Q: What does r2SCAN meta-GGA give for a Cu dopant on a Ga site (CuGa) in gallium antimonide-I (defect charge of -2)?
A: The q_Bader(Sb) averaged over 4 atoms 2.5 Å from the defect center is -0.23 e and the q_Bader(Ga) averaged over 12 atoms 4.3 Å from the defect center is 0.30 e.

Task: estimate the HSE06 hybrid DFT result for interstitial Au in monoclinic As2Se3 (P21/c) (remark: a lower state may be missing; spin-orbit coupling matters here, and is left out; less sure for a partly filled d or f shell; a charge may not be stable; this method missed its lab check).
Answer: trap level Et − Ev (3+/+) 0.02 eV and trap depth Ec − Et (3+/+) 2.02 eV

Q: What does r2SCAN meta-GGA give for the N-C pair (NC–CSi) in 4H-silicon carbide (4H polytype, charge -1, on the Si site with 4 C at 1.88 to 1.89 Å and the C site with 4 Si at 1.88 to 1.90 Å, atom: Si with 1 N at 1.77 Å and 3 C at 1.88 to 1.89 Å, 1.8 Å from the defect)?
A: The QTAIM atomic charge of Si in the ground state is 2.81 e and the defect-induced change in the Bader charge on silicon is 0.08 e.

Task: estimate the transition-state theory with Eckart tunneling on r²SCAN-D4//ωB97X-D3(BJ) result for the gas-phase abstraction Si(CH3)3(N(CH3)2) + O → Si(CH2)(CH3)2(N(CH3)2) + OH.
Answer: base-10 logarithm of the limiting high-pressure rate constant k∞ in cm³ molecule⁻¹ s⁻¹ at 100 °C -9.3, base-10 logarithm of the limiting high-pressure rate constant k∞ in cm³ molecule⁻¹ s⁻¹ at 200 °C -9.4, base-10 logarithm of the limiting high-pressure rate constant k∞ in cm³ molecule⁻¹ s⁻¹ at 300 °C -9.7 and base-10 logarithm of the limiting high-pressure rate constant k∞ in cm³ molecule⁻¹ s⁻¹ at 400 °C -9.9

Q: What does r²SCAN+rVV10//rev-vdW-DF2 give for Ir(acac)(CO)2 on Ir(211) pre-covered with 2.2 B atoms per nm² (1.82 nm² cell, acac: acetylacetonate) (remark: the same calculation in rev-vdW-DF2 missed its lab check on clean surfaces; it binds differently on the clean surface)?
A: The adsorption energy relative to that on the clean surface (positive = destabilized) is 1.08 eV.

Q: What does r²SCAN+rVV10 give for the reaction O(g) → O(surface) on diamond(100)-(2×1), with one H on each dimer atom, after adsorbing 15.8 O per nm² (1.01 nm^2 surface supercell) (remark: this method missed its lab check on metals)?
A: The mean reaction energy between zero coverage and this coverage is -4.54 eV.

Q: What does harmonic transition-state theory on r²SCAN+rVV10//rev-vdW-DF2 give for the reaction SiHCl3* → SiHCl2* + Cl* on Ru/Si-terminated CsCl-type RuSi(110) with 16.5 Ru per nm² preadsorbed (cell cross-section 0.97 nm^2) (remark: the same calculation in rev-vdW-DF2 missed its lab check on clean surfaces' barriers; the program warned about an electronic state; the saddle is mainly another motion than the bond's breaking; further bonds break past the saddle)?
A: The log10 of the reactive sticking coefficient at 300 °C is 0.0.

Q: What does PBE0-D3(BJ)//ωB97X-D3(BJ) give for the gas-phase protolysis Pt(CH3)2CpCl + HCl → Pt(CH3)CpCl2 + CH4 (remark: the same calculation in ωB97M-V missed its lab check on activation energies)?
A: The 298 K enthalpy of the transition structure for elementary step 2 of 2 on the singlet PES relative to infinitely separated reactants is 131.2 kJ/mol.